Computed values

We ran r2SCAN+rVV10 on Cmcm TaB(111) on C2/c Y2MoO6(100) (remark: this method failed a lab check: work of separation) and found that its interfacial work of separation is 1.58 J m⁻².
When a TiN(100) [Fm-3m]/InSe(0001) [P63/mmc] stack is calculated with r2SCAN+rVV10 (remark: this method failed a lab check: work of separation), the interfacial work of separation is 0.520 J m⁻².
We ran r2SCAN+rVV10 on a BN(0001) [P63/mmc]/ZnSe(110) [F-43m] stack and found that its interfacial work of separation is 0.242 J m⁻², its shortest film–substrate distance is 3.41 Å and its dipole-induced potential shift at the interface is -0.173 eV.
When R32 Ni3S2(10-11) on I4/mmm In(101) is calculated with r2SCAN+rVV10, the interfacial work of separation is 1.19 J m⁻², the shortest film–substrate distance is 2.66 Å and the V_CPD is 0.722 eV.